* CsBaAs in P4/nmm: GGA-PBEsol E_form -0.76 eV per atom
* AuSbSe2 in R-3m: GAM E_form 0.08 eV per atom
* HfMo3S6Te2 in P3m1: r2SCAN+D3(BJ) C33 52.81 GPa, C44 12.46 GPa, Poisson's ratio (Voigt–Reuss–Hill average) 0.251
* Sr2MnSnO6 in I4/m, (001) plane strained biaxially by +1.2%: GGA-PBEsol net magnetic moment μ 0.30 Bohr magnetons per atom